Simulation summary

GeS$_{2}$ with an amorphous structure, reaction Ge-S + HF → Ge-F + H-S of one molecule with one Ge-S bond, product structure from scission of a representative 2.23 Å bond in a 109° Ge–S–Ge bridge, target Ge originally bound to 4 S, departing S to 2 Ge by r²SCAN+rVV10 (remark: a learned potential made the glass) => separation between the Ge under attack and the departing S 3.04 Å, Ge–F_mol distance at the attacked Ge 1.76 Å, separation between the incoming molecule's F and the transferred H 3.91 Å, distance d(S–H) between the leaving and transferred atoms 1.35 Å